Calculated properties

Si(001)-(2×1) slab with the remaining surface sites passivated by hydrogen, band of the umbrella of CH3 bonded to Ge (one mode per cell) at the reacting site after the step SiH3CH3(g) → SiH3* + CH3* (at neighbouring atoms of two dimers in one row (bare Ge and bare Ge)), 2.4 nm² cell
functional: r2SCAN+rVV10
remark: the product may have lower forms
harmonic wavenumber: 1229 cm-1
harmonic wavenumber with D in place of H: 949 cm-1